Computed values

r2SCAN+rVV10 predicts that the band of the rock of CH3 bonded to Si (the highest in wavenumber of 3 such; 2 modes per cell) at the reacting site after the step N-H* + SiMe2(NMe2)2 → N-SiMe2(NMe2)* + HNMe2 on (0001)-oriented β-Si3N4 with 6.0 NH2 and 6.0 NH surface species per nm² (1.5 nm² cell) (remark: not checked against measurements; the product may have lower forms) has an infrared intensity (per cell, field normal to the surface) of 1.3 km/mol.
ωB97M-V//ωB97X-D3(BJ) predicts that the dissociative attachment process e + MgF2 → F⁻ + MgF in the gas phase (remark: not checked against measurements) has a thermochemical threshold energy at 0 K of 2.66 eV.
r2SCAN+rVV10 gives Ti-doped m-ZrO2 (P21/c), 6.25 cat% Ti (clamped to the polar phase's (001) plane at +1% biaxial strain, in its own lowest orientation, one quasi-random Zr30Ti2O64 cell) a monoclinic angle of 99.0 degrees, a volume per cation site of 34.86 Å³ and a mean in-plane stress (positive if tensile) of 3.8 GPa.
rev-vdW-DF2//r2SCAN+rVV10 gives the removal of one surface atom as SiBr(g) on Si(111):H, one H on each top Si atom, after substituting Br for 5.2 H per nm² (1.15 nm² cell) (remark: not checked against measurements; an upper bound) a removal energy (at the easiest site found, with any ligands taken from the surface) of 5.71 eV.
r²SCAN gives a Ga atom (with a share of the trapped electrons; neighbours O at 1.87, 1.93 and 1.98 Å; nearest metal Zn at 2.39 Å; 4.47 Å from the defect) at interstitial H (charge -1; as a hydroxyl; nearest metals Ga at 2.4 Å, Zn at 2.5 Å, Zn at 2.6 Å, In at 2.7 Å and In at 2.8 Å) in InGaZnO4 quenched into the amorphous state at 3 K ps⁻¹ (remark: such values missed their lab check; a learned potential made the glass; metals trap two of the electrons, and in HSE06 such forms are almost never as stable as charge +1; includes a lasting rearrangement of the glass) a quadrupole coupling C_Q of ⁷¹Ga of -21.2 MHz and a field-gradient asymmetry η of 0.70.
ωB97M-V//ωB97X-D3(BJ) predicts that gaseous AlMe2(NEtMe) (name: (ethylmethylamido)dimethylaluminium) has a vertical ionization energy of 8.07 eV.
HSE gives an O vacancy with added NH near the interface of amorphous HfO2 on amorphous InGa3Zn2O8 (0.7 Å into the amorphous InGa3Zn2O8 from interface 1) (remark: one site in one model; the glass itself may hold the carrier; the passivant doesn't stay bonded at the defect; includes a wider rearrangement of the stack; this method missed its lab check) a transition level above valence band of amorphous InGa3Zn2O8 (+4/0) of 2.11 eV.
RPBE//r2SCAN+rVV10 gives the reaction Zr(hfac)2* + F* + Hhfac(g) → Zr(hfac)3* + HF(g) at a top Zr atom (originally bonded to already come out onto the surface, 6.4 Å from its site, and has 6 F) on fluorinated m-ZrO2(-111), F areal density 18.0 × 10¹⁴ cm⁻² (in a rebuilt form of the surface, 1.33 nm² cell) (remark: not checked against measurements; crowded by its periodic images; the surface has many rebuilt forms, and lower ones may exist; the surface is metastable, as it has a lower form) a reaction energy of the ligand's uptake of 1.09 eV.
HSE06-D3(BJ)//r2SCAN+rVV10 predicts that the reaction Co(NMe3)* + 2 Cl* → Co vacancy + CoCl2(NMe3)(g) at a top Co atom (originally bonded to 5 Cl) on (10-14)-oriented CoCl2 surface (1.49 nm² cell) (remark: not checked against measurements) has a desorption energy of the etch product of 2.78 eV.
rev-vdW-DF2//r2SCAN+rVV10 gives MoO2Cl2 adsorbed on a full inhibitor layer of acetic acid (bound by AcOH → C2H3O2* + ½ H2; 6.7 per nm²), less one molecule per cell, on clean Cu(111) (1.48 nm² cell) (remark: not checked against measurements; it binds more strongly between the inhibitors) a molecular adsorption energy (negative if bound) of -0.51 eV.
LDA gives wurtzite Al0.67Sc0.33N with La on 12.5% of the cation sites (stress-free, one quasi-random Al26Sc16La6N48 cell, single domain) (remark: not checked against measurements) an elastic constant C11 of 231 GPa, an elastic constant C12 of 142 GPa, an elastic constant C13 of 122 GPa, an elastic constant C33 of 193 GPa and an elastic constant C44 of 75 GPa.
scalar-relativistic r2SCAN predicts that the Li + Ar system (two neutral atoms in free space) (lowest electronic state found) has an energy of the next electron configuration found above the lowest (0.4 Å apart) of 0.56 eV, an energy of the next electron configuration found above the lowest (0.45 Å apart) of 0.52 eV and an energy of the next electron configuration found above the lowest (0.5 Å apart) of 0.59 eV.
rev-vdW-DF2//r2SCAN+rVV10 predicts that the reaction O-H* + HfCl4 → O-HfCl3* + HCl at a full inhibitor layer of dichlorodimethylsilane (bound by SiMe2Cl2 + H* → SiC2H6Cl* + HCl; 2.8 per nm²) on amorphous SiO2 with 4.1 OH per nm² (1.45 nm² cell) (remark: not checked against measurements; one patch of a glass that a learned potential made; the slab has a lower form) has a transition-state energy (relative to the separated reactants) of 0.36 eV, an activation barrier (from the adsorbed state) of 0.74 eV, a shift of the transition-state energy by the inhibitor (inhibited less uninhibited surface, each at its best site) of 0.83 eV, a reaction energy (from the separated reactants to the adsorbed products) of 0.01 eV and a reaction energy (from the separated reactants to the separated products) of 0.40 eV.
rev-vdW-DF2 gives HCOO* on Rh(111) with C5H5 preadsorbed at 1.9 nm⁻² (1.57 nm² cell) (remark: this method missed its lab check on clean surfaces) a formation energy (against H2O(g), CH4(g) and H2(g)) of 1.02 eV.
PBE0-D3(BJ)/SMD//B3LYP-D4 gives the aqueous cleavage of the Si-N bond of Si(NH2)3-N(SiH3)2 (a cluster model of silicon nitride) by NH2OH (by its O) (3 further explicit waters, etchant at 1 mol/L, associative path) (remark: this method missed its lab check) a Gibbs energy of the reactant complex relative to the separated reactants (25 °C) of 13.6 kJ/mol, a Gibbs energy of the first transition state relative to the separated reactants (Si-O forms, 25 °C) of 66.3 kJ/mol, a Gibbs energy of the first intermediate relative to the separated reactants (adduct, 25 °C) of 4.5 kJ/mol, a Gibbs energy of the second transition state relative to the separated reactants (H transfer, 25 °C) of 30.3 kJ/mol, a Gibbs energy of the second intermediate relative to the separated reactants (adduct, 25 °C) of 29.4 kJ/mol and a Gibbs energy of the third transition state relative to the separated reactants (Si-O forms, 25 °C) of 66.4 kJ/mol.
r²SCAN gives an O atom (bonded to 1 In, 1 Ga and 1 Zn; 3.04 Å from the defect) at an O vacancy holding one H (charge +1; as H on metal; the missing O was bonded to 1 Ga and 2 Zn; nearest metals Ga at 1.9 Å, Zn at 2.0 Å, Zn at 2.8 Å, Zn at 3.0 Å and Zn at 3.3 Å) in amorphous InGaZnO_x (In/Ga/Zn molar ratio 2/1/1) (remark: such values missed their lab check; a learned potential made the glass; the sign means little, as η is near 1) a quadrupole coupling C_Q of ¹⁷O of 3.73 MHz and a field-gradient asymmetry η of 0.90.
r2SCAN-D4//ωB97X-D3(BJ) gives gaseous CuCl(PH3) (name: chloro(phosphine)copper) (remark: not checked against measurements; the double hybrid and the other functionals disagree) an adiabatic ionization energy of 9.03 eV.
B2GP-PLYP-D3(BJ)//ωB97X-D3(BJ) gives gaseous HfCp(NMe2) (name: (cyclopentadienyl)(dimethylamido)hafnium) (remark: not checked against measurements) a vertical ionization energy of 5.96 eV and an adiabatic ionization energy (the cation is rearranged) of 5.36 eV.
RPBE on rescaled r2SCAN geometries predicts that an additional H atom in a-Ta2N (mean over cells, without zero-point energy) (remark: not checked against measurements; for H in metallic glasses such barriers are mostly above the measured ones; a learned potential made the glass) has an activation energy of permeation (per atom, from H2 gas) of 0.41 eV and an activation energy of diffusion of 0.81 eV.
r2SCAN-D4//ωB97X-D3(BJ) gives the gas-phase ion-pair formation e⁻ + SnMe3(tBu) → SnMe3⁻ + tBu⁺ + e⁻ (remark: not checked against measurements) a thermochemical threshold energy at 0 K of 7.49 eV.
r²SCAN gives interstitial C (C_i) in 4H-silicon carbide (4H polytype, charge 0, Cs symmetry, local vibrational mode: the highest of 4, mainly a stretch of C-C) (remark: the ground state's spin is unsure) a harmonic wavenumber of 1471 cm-1, a harmonic wavenumber (¹³C in place of ¹²C at the defect's C) of 1444 cm-1 and a harmonic wavenumber (¹³C in place of ¹²C at a C 1.36 Å from the defect's C) of 1441 cm-1.
r2SCAN-D4//ωB97X-D3(BJ) predicts that the gas-phase dissociative electron attachment e⁻ + GeMe2I → GeMe2⁻ + I (remark: not checked against measurements) has a thermochemical threshold energy at 0 K of 1.45 eV.
HSE predicts that a Si–N defect pair (Si_Hf–N_i) in monoclinic hafnia [P2_1/c] (charge 0, spin 1/2, about C1 symmetry, nucleus: O with 1 N at 1.33 Å and 2 Hf at 2.14 to 2.15 Å, 1.33 Å from the atom with the most spin) (remark: this charge is never the stable one) has an isotropic ¹⁷O hyperfine coupling a of -13.8 MHz, an axial ¹⁷O hyperfine coupling b (A∥ = a + 2b) of -32.5 MHz, a net spin on the atom (in its Voronoi cell) of 0.178 electrons, a net s spin on the atom (in its PAW sphere) of 0.002 electrons and a net p spin on the atom (in its PAW sphere) of 0.137 electrons.
harmonic transition-state theory on r2SCAN+rVV10//rev-vdW-DF2 gives the reaction MoO3* → MoO2* + O* on Mo(110) (remark: the same calculation in rev-vdW-DF2 missed its lab check on barriers) a log10 of the forward rate constant in s⁻¹ (200 °C) of 10.5, a log10 of the forward rate constant in s⁻¹ (300 °C) of 10.8, a log10 of the forward rate constant in s⁻¹ (400 °C) of 11.1, a log10 of the backward rate constant in s⁻¹ (300 °C, per site at unit coverages) of 3.3 and a log10 of the reaction probability per collision from the gas (300 °C) of 0.0.